formula & space group & theory & remark & formation enthalpy [eV/atom] \\
\hline
Sn$_3$Ge$_3$Si$_2$ & P3m1, no. 156 & optB88-vdW & - & 0.10 \\
SbSeCl & P2$_1$/m, no. 11 & rVV10 & - & -0.61 \\
Ga$_2$CdSiO$_6$ & P-3m1, no. 164 & r²SCAN+D3(BJ) & - & -1.86 \\
Rh$_2$Ru$_4$MoTa & P4/mmm, no. 123 & LDA & - & -0.22 \\
GaHfSe & P4/nmm, no. 129 & SCAN & - & -0.93 \\
Ag4Cl3Br & I-42m & PBEsol & - & -0.40 \\
Cr$_2$NbC$_2$N & Amm2, no. 38 & PET-OMat-S (machine-learned potential) & - & -0.29 \\
CaSrTe$_2$ & R-3m, no. 166 & revTPSS & doubtful: it includes the strain energy of another functional's geometry & -1.80 \\
ZnRb$_4$Sb$_2$ & R-3m, no. 166 & PBEsol & - & -0.40 \\
Co$_3$MoCr$_2$Ta$_6$ & Immm, no. 71 & AM05 & doubtful: it includes the strain energy of another functional's geometry & -0.09 \\
AlInSe$_2$ & C2/m, no. 12 & TPSS & doubtful: it includes the strain energy of another functional's geometry & -0.66 \\
InCuHf$_2$ & P4/mmm, no. 123 & r2SCAN & - & -0.16 \\